First-principles data

Calculations on Ta4Ru2C3N3 (P-62m) with r2SCAN (remark: doubtful) yield a density of states within about 0.4 eV of the Fermi level of 0.540 states/eV per atom.